MACE-MPA-0 (machine-learned potential) gives SnCo₂Sc in Pm3̄m, No. 221 a bulk modulus B of 128 GPa.

PET-OMat-S (machine-learned potential) predicts that SiGe₇P₁₆ in R3̄, No. 148 has a bulk modulus B of 64 GPa.

DFT-PBEsol predicts that Al₃Co₄Ti₂ in P3̄m1, No. 164 has a bulk modulus B of 177 GPa.

DFT (r2SCAN) gives Mg₂SiS₄ in P3̄m1, No. 164 a bulk modulus B of 58 GPa.